rev-vdW-DF2 predicts that a (001)-oriented film of Sr₂PdO₃ (thickness: approx. 13 Å) has a calculated minimum direct band gap of 0.475 eV.

r2SCAN gives the (100) surface of SrSnP in P4/nmm (8.6 Å film) a surface energy γ of 0.8 J/m².

PBE gives the (112̄0) surface of rhombohedral calcium carbodiimide in R3̄m, No. 166 (5.6 Å thick film) an E_vac − E_CBM of 1.7 eV.

PET-MAD-S 1.6 (machine-learned potential) gives Bi_Sn in tetragonal Au₂ZnSnTe₄ in I4̄2m, No. 121 (substitution level 1/4) a substitution energy E_sub of 0.6 eV.

r²SCAN+rVV10 predicts that Al substituting for Ge in W3Ge2Si4 in I4/mmm (25% Al) (remark: doubtful) has a density of electronic states g(E) within roughly 0.4 eV on either side of the Fermi level of 0.195 states/eV per atom.

PET-MAD-S 1.6+D3(BJ) (machine-learned potential) gives monoclinic Nb₂Br₇Cl in Cm, No. 8 an E_f of -1.3 eV per atom.

HSE03 predicts that a 2D slab of monoclinic ZrSnS₂Se₂ in Pm, No. 6 (2-layer stack) (remark: doubtful) has an E_vac − E_CBM of 6.2 eV.

RPBE gives the (010) surface of orthorhombic Ta₃CN₂ in Amm2, No. 38 (9.2 Å thick film) a density of electronic states g(E) within roughly 0.2 eV on either side of the Fermi level of 0.482 states/eV per atom.